Calculated properties

Task: estimate the rev-vdW-DF2 result for CCHCHCC adsorbed on the Ru (0001) facet (remark: this method missed its lab check).
Answer: E_form using CH4 gas and H2 gas as references 5.09 eV

Q: What does RPBE on rescaled rev-vdW-DF2 geometries give for a layer of atomic H on the Al-terminated RuAl(100) surface (9.8 H atoms/nm²) (remark: the same calculation in rev-vdW-DF2 missed its lab check on pure metals)?
A: The mean adsorption energy per H atom (H taken from gaseous ½ H2, negative if exothermic) is -0.06 eV.

Task: estimate the ωB97M(2)//PBE0-D3(BJ) result for the gas-phase reaction Se(OiPr)2 + H2O → Se(OH)(OiPr) + iPrOH (remark: not checked against measurements; the barrier from the reactants' complex may be much higher).
Answer: single-step enthalpy of the transition state relative to separated reactants at 298 K 122.4 kJ mol⁻¹

Q: What does LAK on r²SCAN geometries give for an In atom (neighbours O at 1.98, 2.03, 2.09 and 2.21 Å; nearest metal Zn at 2.91 Å; 2.33 Å from the defect) at an O vacancy (charge +1; the missing O was bonded to 2 In and 1 Ga; nearest metals Ga at 1.7 Å, In at 2.0 Å, In at 2.3 Å, Ga at 3.3 Å and Zn at 3.8 Å) in a-InGaZnO4 at a low density of 4.75 g/cm³ (remark: not checked against measurements; a learned potential made the glass; the isotropic part lacks core polarization; this form is never the stable one in HSE06)?
A: The isotropic hyperfine parameter a for In-115 is 37.0 MHz, the A_min(¹¹⁵In) (hyperfine principal value of smallest magnitude) is 28.0 MHz, the principal hyperfine parameter Aii of ¹¹⁵In (second largest in magnitude) is 33.0 MHz and the principal ¹¹⁵In hyperfine coupling constant of greatest magnitude is 49.0 MHz.

Task: estimate the r²SCAN+rVV10 result for the etch step (*Si)(*SiH)2SiH + HF(g) + H2O(g) → (*SiH)2SiHF + *SiH + H2O(g) (HF breaking the Si-Si back bond, with H2O as the proton's relay) on (110)-oriented silicon in which every top surface atom carries one H atom (1.25 nm² cell) (remark: the saddle covers only part of the step).
Answer: ΔZPE‡ (relative to the adsorbed state) 0.03 eV and ΔZPE (separated reactants → TS) 0.17 eV

Q: What does r²SCAN on r²SCAN+rVV10 geometries give for a surface F atom (bonded to Si; 0.2 Å below the surface's top heavy atom; one of 6 alike) of amorphous SiO2 with 4.1 F atoms/nm² (remark: one small patch, and a learned potential made the glass; the surface is metastable, as it has a lower form)?
A: The atoms-in-molecules (AIM) charge on F in the ground state is -0.83 e, the net Bader charge of the core-ionized fluorine atom, core-hole charge included is 0.01 e and the difference between the highest and lowest initial-state F 1s shifts of like atoms is 0.55 eV.

Task: estimate the rev-vdW-DF2 on r²SCAN+rVV10 geometries result for single Al atom on freestanding monolayer 1H-MoS2 with one Mo and its six coordinating S atoms removed (remark: the same calculation in r2SCAN+rVV10 missed its lab check; the empty opening is metastable).
Answer: Eb at the lowest-energy site, relative to the free atom (positive = bound) 6.65 eV and energy change from an adatom on the pristine sheet to the most stable site -5.15 eV

Task: estimate the DD-PBE0 result for oxygen interstitial (O_i) in amorphous In-Ga oxide with In:Ga = 1:2 (at a site where it rests at charge 0 as a peroxide ion, with O bonded to Ga at 1.82 Å, and O bonded to Ga at 1.81 Å, Ga at 2.22 Å) (remark: a learned potential made the glass; not checked against measurements, and a related check on crystals missed; a single hole may be bound too weakly; one site in one model; includes a lasting rearrangement of the glass; a lower form of another sort isn't counted).
Answer: (-/0) thermodynamic transition level below the conduction band edge 1.20 eV, (2-/-) thermodynamic transition level below the conduction band edge 2.67 eV, acceptor ionization energy (-/0) 2.70 eV and (2-/-) thermodynamic transition level above the valence band edge 1.24 eV

Q: What does r²SCAN+rVV10 give for one Ru atom on free-standing monolayer 1H-WSe2 with O in place of one Se of the upper face (remark: not checked against measurements; assumes that the spin changes freely; a lower state that displaces an atom of the sheet isn't counted)?
A: The barrier to cross the sheet from its most stable binding site is 1.91 eV.

Q: What does HSE06 give for O_i in orthorhombic HfO2 (#29) (charge +1, spin 1/2, about C1 symmetry, nucleus: O with 3 Hf at 2.04 to 2.17 Å, 2.43 Å from the atom with the most spin) (remark: this charge is never the stable one; the electron may be partly the host's own)?
A: The smallest-magnitude principal value of the ¹⁷O hyperfine tensor is 2.38 MHz, the ¹⁷O A-tensor eigenvalue of intermediate magnitude is 2.73 MHz, the ¹⁷O HFC principal value Aii (greatest in magnitude) is -21.9 MHz and the core-polarisation term of the isotropic ¹⁷O HFCC is 6.62 MHz.

Q: What does one-shot HSE06 on r²SCAN+rVV10 orbitals and geometries give for a free-standing (110) film of 14 cation layers cut from zinc blende (F-43m) ZnO (indexed on a 4.5 × 4.5 × 4.5 Å cell, bare) (remark: not checked against measurements)?
A: The γ_surf (mean of both faces) is 1.02 J m-2, the E_rel (ref. bulk WZ, P63mc) is 156.1 meV per cation and the energy of the crystal that it was cut from relative to the bulk wurtzite (P63mc) phase is 22.6 meV per cation.

Q: What does ωB97M-V//ωB97X-D3(BJ) give for the formation of the FeCl2⁺/O⁻ ion pair in electron collisions with free FeOCl2 molecules (remark: not checked against measurements; unsure, as CCSD(T) disagrees)?
A: The thermochemical threshold at 0 K is 10.71 eV.

Q: What does r2SCAN give for an O atom (bonded to 3 In and 1 Ga; 3.84 Å from the defect) at interstitial H (charge -1; as H on metal; nearest metals Ga at 1.6 Å, In at 2.5 Å, In at 2.7 Å, Ga at 3.2 Å and Ga at 3.3 Å) in amorphous 3:2:1 indium-gallium-zinc oxide (remark: not checked against measurements; a learned potential made the glass; usually not the lowest form at this charge; includes a lasting rearrangement of the glass; without the cell's charged background, about 0.2 eV higher per unit of positive charge; with the core hole its sign may differ)?
A: The initial-state O 1s core-level binding energy shift relative to the O average in the defect-free film is 0.61 eV and the O 1s binding energy shift without final-state effects, relative to the same atom in the absence of the defect is -0.06 eV.

Q: What does r²SCAN+rVV10 give for MoCl5 adsorbed on a full inhibitor layer of diethyl disulfide (bound by Et2S2 → 2 C2H5S*; 2.6 per nm²), less one molecule per cell, on bare Mo(110) surface (1.54 nm² cell) (remark: not checked against measurements; the inhibitors move aside, over an unknown barrier)?
A: The adsorption energy of the intact molecule, negative when bound is -6.76 eV.

Q: What does r²SCAN with HSE06 band edges give for Mg_Al in AlAs (with the pure elements as reservoirs) (remark: not checked against measurements)?
A: The defect formation energy E^f for a mid-gap Fermi level is 0.39 eV and the energetically most favorable charge state, Fermi level halfway between VBM and CBM is -1 e.

Task: estimate the scalar-relativistic PBE0 result for an isolated Ne⁰–Rh⁰ atom pair (lowest electronic state found, relative to the separate atoms) (remark: not checked against measurements).
Answer: interatomic potential at 0.5 Å 890.5 eV, interatomic potential at 0.6 Å 486.1 eV, interatomic potential at 0.7 Å 282.4 eV, interatomic potential at 0.8 Å 173.3 eV, interatomic potential at 0.9 Å 109.9 eV and interatomic potential at 1 Å 70.36 eV